First-principles data

gaseous Cr(C6H6)2; PBE0-D3(BJ); r(Cr-C) between the central atom and the ligand: 2.125 angstrom; intrinsic atomic orbital (IAO) charge of the central Cr atom: 0.62 e; Bader charge of the central Cr atom: 0.99 e
gaseous Cr(CO)3⁺, sextet, cation of: tricarbonylchromium; ωB97X-D3(BJ); Cr–C distance (center to ligand): 2.179 angstrom; angle C-Cr-C: 120 degrees